Simulation summary

## MnCa<sub>3</sub>Li<sub>5</sub>N<sub>6</sub> in Pnma
r2SCAN results
volumetric mass density: 2.83 g cm⁻³
decomposition energy ΔE<sub>d</sub> (compound minus competing phases): 138 meV/atom
cohesive energy: 3.72 eV/atom

## CdTe<sub>2</sub> in Pa-3
r²SCAN+rVV10 results
volumetric mass density: 6.61 g cm⁻³
decomposition energy ΔE<sub>d</sub> (compound minus competing phases): 39 meV/atom
cohesive energy: 2.42 eV/atom

## BaZnO2 in I-42d, no spin
r²SCAN+U results
volumetric mass density: 6.19 g cm⁻³

## CrZnTl<sub>2</sub>F<sub>6</sub> in P4/mmm
r²SCAN+U results
max. atomic moment: 3.17 μ_B
magnetisation μ<sub>0M</sub>: 0.00 T
E(lowest non-FM order) − E(FM): -8 meV per magnetic atom